Calculated properties

When Zr at the Rh/β-Si3N4 coincidence phase boundary, (111) plane of Rh against (0001) plane of β-Si3N4 (substituting on the most compressed Rh site, one solute atom per 1.56 nm², matched at 25:3 surface cells, rotated by 30°, Si3N4 strained by 2% and 2%) is calculated with r²SCAN (remark: not checked against measurements; an idealized interface, with no sites tried inside the Si3N4), the segregation energy from a substitutional site in bulk Rh (negative if bound) is -0.15 eV.
When Ni at the Rh(111)/3C-SiC(111) coincidence interface with Si-terminated SiC (solute occupying an Rh site 1.0 Å from the interface plane, one per 0.75 nm², surface cells matched 4:3, rotated by 30°, SiC strained 0.7% and 0.7%) is calculated with r²SCAN (remark: not checked against measurements; an idealized interface, with no sites tried inside the SiC), the segregation energy from a substitutional site in bulk Rh (negative if bound) is -0.10 eV.
When Sn at the Σ9 (114)[1-10] symmetric tilt grain boundary in fcc Rh (one solute atom per 1.23 nm²) is calculated with r²SCAN (remark: this method missed its lab check), the segregation energy from a substitutional site in bulk Rh (negative if bound) (most stable site) is -0.64 eV.
We ran r²SCAN on Mo at the coincidence interface of Rh(111) with N-terminated wurtzite AlN(000-1) (one solute atom per 0.75 nm², matched at 4:3 surface cells, rotated by 30°, AlN strained by -0.1% and -0.1%) (remark: not checked against measurements; an idealized interface, with no sites tried inside the AlN) and found that its segregation energy from a substitutional site in bulk Rh (negative if bound) (most stable site) is -0.24 eV.
When the Co impurity at a coherent Rh(111)–Ru(0001) interface (Γ = 1/0.75 atoms/nm², 1:1 interface supercell, twisted by 0°, Ru lattice strained -0.6% and -0.6%) is calculated with RPBE (remark: not checked against measurements; an idealized interface, with no sites tried inside the Ru), the segregation energy from a substitutional site in bulk Rh (negative if bound) (most stable site) is 0.03 eV.
When aluminum at the coincidence-lattice interface of rhodium (111) with the oxygen-terminated (0001) face of α-quartz SiO2 (one solute atom per 0.81 nm², with SiO2 strained -1.5% and -1.5% to fit a 13:4 surface-cell match at 13.9° rotation) is calculated with GGA-PBEsol (remark: not checked against measurements; an idealized interface, with no sites tried inside the SiO2; may depend strongly on the coverage), the segregation energy from a substitutional site in bulk Rh (negative if bound) (most stable site) is -2.47 eV.
When W at the coincidence interface of Rh(111) with two sheets of graphene (substituting on the most open Rh site, one solute atom per 0.81 nm², matched at 13:16 surface cells, rotated by 13.9°, graphene strained by -1.6% and -1.6%) is calculated with r2SCAN+rVV10 (remark: not checked against measurements; an idealized interface, with no sites tried inside the graphene), the segregation energy from a substitutional site in bulk Rh (negative if bound) is 0.64 eV.